rev-vdW-DF2 run on Sb2Se (P-3m1) finished: magnetic moment = 0.00 μB per atom